crystal & system & method & remark & Gibbs energy barrier at 25 °C (largest rise from the reactants or any minimum reached first) [kJ/mol] & log10 of the Eyring rate per bond in s⁻¹ (25 °C, 1 mol/L of etchant) \\
\hline
the aqueous cleavage of the Si-N bond of Si(NH2)2F-N(SiH3)2 (a cluster model of silicon nitride) by water (helped by H3PO4) & 3 further explicit waters, etchant at 1 mol/L, associative path & LC-ωPBE-D3(BJ)/SMD//B3LYP-D4 & this method missed its lab check; ωB97M-V's Si-N barriers are far below those from measured etch rates & 25.9 & 8.3 \\
H$_{3}$PO$_{4}$-mediated Si–O bond scission in the SiO$_{2}$ model cluster Si(OSiH$_{3}$)$_{2}$Cl-OSiH$_{3}$ in water & 3 further explicit waters, etchant at 1 mol/L, associative path & r²SCAN-D4/SMD//B3LYP-D4 & this method missed its lab check & 68.9 & 0.7 \\